{"formula": "BeZnO₂", "sg": "I4̄2d", "case": "+1.5% (100) biaxial strain", "xc": "r²SCAN", "energy relative to the unstrained cell [meV/atom]": 2.775, "mean in-plane stress, positive in tension [GPa]": 3.358}